Calculated properties

(010)-oriented HfO₄Zr surface (space group Pc)
functional: r²SCAN
specific surface energy: 1.59 J m⁻²

BiGaNi₂ (space group P4/nmm)
functional: r²SCAN
total magnetic moment per atom: 0.00 μB per atom

(110)-oriented C₃In₂N₆ surface (space group C2/m)
functional: r²SCAN+rVV10
ionization potential (IP): 6.74 eV

PtTh2N2 (space group P-3m1)
functional: r²SCAN+D4
remark: with spin-orbit coupling
energy above the convex hull of competing phases: 60 meV per atom

(0001)-oriented Ca₂O₅Y₂ surface (space group R3̄m)
functional: r²SCAN+rVV10
specific surface energy: 0.89 J m⁻²

HgRh₂S₄ (space group Fd3̄m), start: HSE06
functional: G0W0 from HSE06 (with r²SCAN's spin-orbit coupling added)
lowest direct QP gap from one-shot GW on HSE06 with spin-orbit interaction included: 1.83 eV
G0W0+SOC offset of the lowest direct gap above the band gap (HSE06 starting point): 0.06 eV

ZrSiS (space group P4/nmm)
functional: r²SCAN
area-weighted mean surface energy from the Wulff construction: 0.75 J m⁻²
proportion of the equilibrium particle surface occupied by the dominant facet type: 63 %
flatness of the crystal's equilibrium form: 3.69
particle elongation (Gibbs–Wulff construction): 1
sphericity of the Wulff shape: 0.71
energy of formation of a 5 nm nanocrystal: -1.222 eV atom⁻¹

In₂N₄SnZn (space group I4̄)
functional: r²SCAN+rVV10
B_0: 149 GPa

Ga14TcSiN16 (space group Cm)
functional: r²SCAN
largest atom-resolved magnetic moment: 2.66 μB
μ_0M: 0.00 T
magnetic energy difference ΔE = E_other − E_FM (lowest-energy other order): -6 meV per magnetic atom

BNiPr (space group P4/nmm)
functional: MS2
remark: 4f moments left out
largest atom-resolved magnetic moment: 0.30 μB
μ_0M: 0.00 T
Fermi-level spin polarization magnitude: 0.00 %
magnetic energy difference ΔE = E_other − E_FM (lowest-energy other order): -20 meV per magnetic atom

BaPt₄Sm (space group F4̄3m)
functional: r²SCAN
remark: 4f moments left out
total magnetic moment per atom: 0.00 μB per atom

(010)-oriented Na₂O₄Sn₃Yb₉ surface (space group Cmmm)
functional: r²SCAN
ΔE_ads of undissociated NH₃ at the r²SCAN level: -0.90 eV

Mg₅Se₄Te (space group I4/mmm)
functional: DD-r²SCANH with spin-orbit coupling
computed energy band gap: 2.57 eV

Mg₃N₄W (space group Pnma)
functional: r²SCAN+rVV10
B_0: 119 GPa

CrCuO₄ (space group P1̄)
functional: r²SCAN+U+rVV10
largest atom-resolved magnetic moment: 0.71 μB
μ_0M: 0.00 T
magnetic energy difference ΔE = E_other − E_FM (lowest-energy other order): -1 meV per magnetic atom

N₆TiZn₃Zr₂ (space group P31m)
functional: HSE06
total magnetic moment per atom: 0.00 μB per atom

In₂N₅Ti₄ (space group R3̄m)
functional: r²SCAN
total magnetic moment per atom: 0.00 μB per atom

CHf₂ (space group Fd3̄m)
functional: r²SCAN
G: 80 GPa
E-modulus: 204 GPa

Re3TcC2 (space group Pmn21)
functional: r²SCAN
atomic volume: 11.4 Å³ per atom

Hf₂O₅SeZr (space group P2₁/c)
functional: HSE06
computed smallest valence-to-conduction band separation at the same k-point: 2.51 eV

SrCaN (space group F-43m)
functional: vdW-DF-cx
mass density: 3.11 g/cm³
energy above the convex hull of competing phases: 34 meV per atom
DOS at E_F: 0.13 per eV per atom

AuBaC₆ (space group Pmm2)
functional: r²SCAN+rVV10
mass density: 6.02 g/cm³
energy above the convex hull of competing phases: 40 meV per atom
cohesive energy per atom: 6.72 eV atom⁻¹
DOS at E_F: 0.23 per eV per atom

As₂Sr₆Te₅Yb₂ (space group R3̄m)
functional: HSE06
computed energy band gap: 1.64 eV

K₄Sb₆Te₆Ti₉ (space group R3̄m)
functional: r²SCAN+rVV10
exfoliation energy per unit area: 34.6 meV/Å^2
exfoliation energy without dispersion correction: 28.8 meV/Å^2